According to HSE06+D3(BJ)//r2SCAN+rVV10, Cu_2/1T-PtSe2 (monolayer) (lowest form found, unreacted with the surface) (remark: the same calculation in r2SCAN+rVV10 missed its lab check) has a binding energy per atom against isolated adatoms (positive if bound) of 0.15 eV, an energy to detach one atom as an isolated adatom of 0.29 eV and a binding energy per atom against free atoms (positive if bound) of 1.90 eV.
According to r2SCAN+rVV10, perovskite-structured SrHfO3 ((001) film at -2% biaxial strain, space group P21/m, pseudocubic axes a ≤ b) (remark: this method missed its lab check; r2SCAN+rVV10 missed a lab check of how strain shifts anatase's soft mode) has a soft-mode frequency along a of 141 cm-1, a soft-mode frequency along b of 132 cm-1, a soft-mode frequency along c of 90 cm-1, a soft-mode share of the ionic permittivity along a of 0.17, a soft-mode share of the ionic permittivity along b of 0.21 and a soft-mode share of the ionic permittivity along c of 0.13.
At the TASK level, near-interface oxygen vacancy in a-Al2O3/a-InGa3Zn2O8 (5.0 Å into the amorphous InGa3Zn2O8 from interface 1, at a site bonded to 2 Ga + 2 Zn) (remark: one site in one model; a metastable level in HSE06; the glass itself may hold the carrier; includes a wider rearrangement of the stack; not converged with the cell's size; a lower structure may be missing; the same calculation in HSE06 missed its lab check) shows a transition level above valence band of amorphous InGa3Zn2O8 (+2/+1) of 1.90 eV.
At the r2SCAN level, an interstitial O2 molecule in amorphous In-Ga-Zn oxide (In:Ga:Zn = 1:2:1) (at a site beside a void where it rests at charge 0 as a triplet O2 molecule, with O bonded to no metal, and O bonded to Zn at 2.32 Å) (remark: a learned potential made the glass; not checked against measurements, and a related check on crystals missed; one site in one model) shows a transition level below conduction band (0/-2) of 0.54 eV, a transition level below conduction band (0/-1) of 0.70 eV and a transition level below conduction band (-1/-2) of 0.39 eV.
According to r2SCAN ΔSCF on r2SCAN+rVV10 geometries, an O atom (bonded to C and Hf, and to Hf of the surface; accepting an H bond from O; one of 3 alike) of intact adsorbed Hf(OMe)4 on amorphous HfO2 with 6.7 OH groups/nm² (coverage 0.84 per nm²) (remark: its lab check passed, but had no case like this; one small patch, and a learned potential made the glass) has a core-level O 1s binding energy (from the vacuum level of the adsorbate-free surface, calibrated to one measured line) of 535.82 eV, a core-level O 1s binding-energy shift (relative to the substrate's own line) of 1.47 eV, an initial-state part of the O 1s shift (relative to the substrate's own line) of 0.73 eV and a final-state (screening) part of the O 1s shift (relative to the substrate's own line) of 0.74 eV.
At the r2SCAN on PBEsol geometries level, chemical (antisite) disorder in Al3Ir (P63/mmc) (long-range order parameter 0.00, where 1 is ordered and 0 random) (remark: the perfect host distorts too; the lattice partly rebuilt itself on relaxing; a cell changed shape, which a film might not allow; not fully relaxed) shows a rough share of the projected density of states at the Fermi level (on Al) of 32 % and a rough share of the projected density of states at the Fermi level (on Ir) of 68 %.
At the RPBE ΔSCF on r2SCAN+rVV10 geometries level, a C atom (bonded to 3 H and C; 3.6 Å above the adsorbate-free surface's top heavy atom) of intact adsorbed AlEt3 on clean NiSi(010) slab (Miller indices referred to the Pnma cell with b shortest) (coverage 0.89 per nm²) (remark: its lab check passed, but had no case like this; the thin slab distorts; the surface is metastable, as it has a lower form; at best metastable, as a reacted form is lower) shows a core-level C 1s binding energy (from the Fermi level, calibrated to one measured line) of 284.24 eV.
According to r2SCAN, vacancy-assisted Ta migration in MoSi2 (I4/mmm) (on Mo's site, paired with a vacancy of Mo) (remark: a structure wasn't relaxed in its final electronic state) has a Bader charge of Ta (at the transition state) of 0.82 e, a magnetic moment of Ta (at the transition state) of 0.0 μB, a relaxation volume (at the transition state) of 9.7 Å³, a shortest Ta-Si distance (at the transition state) of 2.58 Å and a shortest Ta-Mo distance (at the transition state) of 3.18 Å.
According to ωB97M-V//ωB97X-D3(BJ), the gas-phase dissociative electron attachment e⁻ + SnH2Cl → SnH2⁻ + Cl (remark: not checked against measurements) has a thermochemical threshold energy at 0 K of 1.72 eV.
At the r2SCAN+rVV10 level, the etch step (*Si)2(*SiF)SiF + HF(g) → (*Si)2SiF2 + *SiHF (HF breaking the Si-Si dimer bond) on Si(100)-(2×1) passivated with one F per dimer atom (two per dimer) (1.18 nm² cell) shows a Si-F distance at the transition state (a bond that the reaction forms) of 1.95 Å, a Si-H distance at the transition state (a bond that the reaction forms) of 2.10 Å, a F-H distance at the transition state (a bond that the reaction breaks) of 1.00 Å, a Si-Si distance at the transition state (a bond that the reaction breaks) of 2.96 Å and a lower bound on the transition state's imaginary frequency of 389 cm-1.
At the dielectric-dependent range-separated hybrid r2SCAN level, substitutional defect Si_Sn in an unsupported 1T-SnSe2 sheet one monolayer thick (remark: one charge is never the lowest in HSE06 (negative U); such values missed their lab check) shows a transition level above valence band (+2/+1) of 0.88 eV, a transition level below conduction band (+2/+1) of 1.48 eV and a transition level relative to the vacuum level (+2/+1) of -6.16 eV.
At the optB88-vdW//r2SCAN+rVV10 level, the reaction Ru(tmm)(CO)3 → Ru(tmm)(CO)2* + CO (Ru(tmm)(CO)3 = tricarbonyl(trimethylenemethane)ruthenium) at a full inhibitor layer of 3-hexyne (bound by hexyne + H* → C6H11*; 2.7 per nm²), less one molecule per cell, on amorphous MoO3 with 4.1 OH per nm² (a model of molybdenum's native oxide) (1.46 nm² cell) (remark: not checked against measurements; an unconfirmed saddle; one patch of a glass that a learned potential made) shows a transition-state energy (relative to the separated reactants) of 0.90 eV, an activation barrier (from the adsorbed state) of 1.95 eV and a shift of the transition-state energy by the inhibitor (inhibited less uninhibited surface, each at its best site) of -0.01 eV.
At the HSE06 on r2SCAN geometries level, an In atom (bonded to 6 O; 2.54 Å from the defect) at interstitial H (charge -1; as a hydroxyl; nearest metals Zn at 2.5 Å, In at 2.5 Å, In at 2.7 Å, Zn at 2.7 Å and Zn at 2.8 Å) in a-InGaZnO4 cooled at a rate of 270 × 10¹² K/s (remark: such values missed their lab check, which had only other elements; a learned potential made the glass; the structure isn't a minimum in HSE06; it may ionize in a larger cell; metals trap two of the electrons, and in HSE06 such forms are almost never as stable as charge +1; includes a lasting rearrangement of the glass) shows a quadrupole coupling C_Q of ¹¹⁵In of -121 MHz.
According to harmonic transition-state theory on RPBE//rev-vdW-DF2, NH3* + F* → NH2* + HF* on Ir(111) predosed to 7.8 F per nm² (1.03 nm² cell) (remark: a lower path, on which other bonds change too, may exist; may be too fast, as any rise to the separated fragments isn't counted) has a log10 of the forward rate constant in s⁻¹ (200 °C, per site at unit coverages) of -2.5, a log10 of the forward rate constant in s⁻¹ (300 °C, per site at unit coverages) of 0.3 and a log10 of the forward rate constant in s⁻¹ (400 °C, per site at unit coverages) of 2.3.
At the PBEsol level, anatase TiO2 with 2 Sb for Ti and 2 N for O in 8 formula units (lowest arrangement found, stress-free, space group Pm) (remark: not checked against measurements) shows a lowest zone-center optical phonon (24-atom cell, no LO-TO splitting) of 23 cm-1 and a highest zone-center optical phonon (24-atom cell, no LO-TO splitting) of 896 cm-1.
According to PBEsol (partly with r2SCAN force constants) + T-matrix and Boltzmann transport, a Mn interstitial (Mn_i) in 4H-SiC (4H polytype, charge +1, no free-carrier scattering, averaged over directions) (remark: the same calculation in r2SCAN missed its lab check on dopants that give free carriers; the defect's scattering is probably a little low) has a threshold defect concentration (lowering the lattice thermal conductivity at 300 K by 10%) of 7.1e+18 cm⁻³ and a threshold defect concentration (lowering the lattice thermal conductivity at 300 K by 50%) of 9.8e+19 cm⁻³.
According to r2SCAN, CaMgPd (Pnma) (r2SCAN structure, axes b < a < c) has a product ρλ of resistivity and mean free path (constant mean free path, along a) of 16.6 ×10⁻¹⁶ Ω m², a product ρλ of resistivity and mean free path (constant mean free path, along b) of 14.5 ×10⁻¹⁶ Ω m², a product ρλ of resistivity and mean free path (constant mean free path, along c) of 18.4 ×10⁻¹⁶ Ω m² and a product ρλ of resistivity and mean free path (constant mean free path, from the conductivity's mean over directions) of 16.3 ×10⁻¹⁶ Ω m².
According to transition-state theory on r2SCAN+rVV10, the reaction O-AlMe2* + O3 → O-AlMe(CH2-OOOH)* (oxidant's insertion; following O-H* + AlMe3 → O-AlMe2* + CH4; the grafted Al is bonded to one O and one OH of the surface) on hydroxylated α-cristobalite SiO2(101) with 4.9 single silanols per nm² (1.63 nm² cell) (remark: not checked against measurements; a lower path may exist; one determinant describes ozone poorly) has a log10 of the rate of crossing the barrier in s⁻¹ (from the gas at 1 Torr, per free site, 100 °C) of 0.9, a log10 of the rate of crossing the barrier in s⁻¹ (from the gas at 1 Torr, per free site, 200 °C) of 1.1, a log10 of the rate of crossing the barrier in s⁻¹ (from the gas at 1 Torr, per free site, 300 °C) of 1.3, a log10 of the rate of crossing the barrier in s⁻¹ (from the gas at 1 Torr, per free site, 400 °C) of 1.5, a log10 of the rate constant of crossing the barrier in s⁻¹ (from the adsorbed state, 100 °C) of 5.6 and a log10 of the rate constant of crossing the barrier in s⁻¹ (from the adsorbed state, 200 °C) of 6.9.
At the rev-vdW-DF2 level, MoHCp2 adsorbed on Mo(321) (remark: some starts fell apart, so it may be short-lived) shows a net Bader charge on the adsorbate of -1.89 e, a work function change on adsorption (one adsorbate per 1.67 nm²) of -0.62 eV and a highest harmonic wavenumber of the adsorbate of 3130 cm-1.
According to DD-r2SCAN, Rh on Al's site in α-Al2O3 (R-3c) (net spin 2 μB at charge +2 and 1 μB at charge +1) (remark: such values missed their lab check) has a relaxation energy (charge +2, from the geometry of charge +1) of 0.99 eV, a Huang Rhys factor (charge +2, from the geometry of charge +1) of 13, an effective phonon energy (charge +2, along the +2/+1 configuration coordinate) of 67 meV, a relaxation energy (charge +1, from the geometry of charge +2) of 1.07 eV, a Huang Rhys factor (charge +1, from the geometry of charge +2) of 14 and an effective phonon energy (charge +1, along the +2/+1 configuration coordinate) of 67 meV.
At the non-spin-polarized r2SCAN+rVV10//rev-vdW-DF2 in VASP level, the reaction CHCNC* → CHC* + CN* on Ru(10-15) (remark: the same calculation in rev-vdW-DF2 missed its lab check; these minima needn't be the lowest) shows a forward barrier from the local minimum just before the transition state of 0.538 eV and a reverse barrier from the local minimum just after the transition state of 1.418 eV.
At the PBEsol level, a F interstitial (F_i) in alpha-Ti (in the lowest form on its migration path) (remark: this method missed its lab check) shows a relaxation volume of 6.6 Å³.
According to HSE06, Co substituting for Zn (Co_Zn) in ZnO (charge +1, spin 2, about Cs symmetry, nucleus: O with 1 Co at 1.86 Å and 3 Zn at 2.02 to 2.06 Å, 1.86 Å from the atom with the most spin) has an isotropic ¹⁷O hyperfine coupling a of -14.5 MHz, an axial ¹⁷O hyperfine coupling b (A∥ = a + 2b) of -3.52 MHz, a quadrupole coupling eQVzz/h of ¹⁷O of -1.11 MHz, a field-gradient asymmetry η of 0.63, a net spin on the atom (in its Voronoi cell) of 0.200 electrons and a net s spin on the atom (in its PAW sphere) of 0.008 electrons.
At the RPBE//rev-vdW-DF2 level, the reaction MoF5* → MoF4* + F* on Si-terminated Mo3Si(110) (remark: further bonds break past the saddle) shows an activation barrier from the adsorbed reactant of 0.12 eV and an energy of the transition state relative to the gas-phase reactant of -1.36 eV.